[DFT-r2SCAN] LuRu2Si2(105) (I4/mmm): surface formation energy = 1.86 J/m2